Computed values

cubic V3Si
functional: MS2
density of states N(E) averaged over approximately E_F ± 0.2 eV: 1.487 states/eV per atom

Ge2Sn in I-4m2, No. 119
functional: vdW-DF-cx
density of states N(E) averaged over approximately E_F ± 0.2 eV: 0.068 states/eV per atom